HSE06 on r²SCAN+rVV10 geometries predicts that layered hexagonal phase of ZnO with a calcium cation fraction of 8.33%, constrained to stay flat (epitaxially strained to the (0001) plane of the wurtzite phase at -1% biaxial strain, single Zn44Ca4O48 SQS) (remark: this method missed its lab check) has a calculated bandgap energy (counting any defect levels) of 3.1 eV.
transition-state theory on rev-vdW-DF2//r²SCAN+rVV10 predicts that the reaction NH3(g) → NH2* + H* (dissociative adsorption; NH2 goes to the In atom and H to the P atom) at the two atoms of one dimer (bare In and bare P) on clean InP(001)-2×4 reconstruction with mixed dimers (cell area 2.77 nm²) (remark: r2SCAN+rVV10 missed its lab check on barriers) has a log10 of the barrier-crossing rate in s⁻¹ per vacant site from the gas phase at 400 °C and 1 Torr of -1.1, a log10 of the barrier-crossing rate in s⁻¹ per vacant site from the gas phase at 550 °C and 1 Torr of -0.4, a log10 of the barrier-crossing rate in s⁻¹ per vacant site from the gas phase at 700 °C and 1 Torr of 0.2, a common logarithm of the rate coefficient in s⁻¹ for reaction from the adsorbed state at T = 400 °C of 3.1, a common logarithm of the rate coefficient in s⁻¹ for reaction from the adsorbed state at T = 550 °C of 4.7 and a common logarithm of the rate coefficient in s⁻¹ for reaction from the adsorbed state at T = 700 °C of 5.8.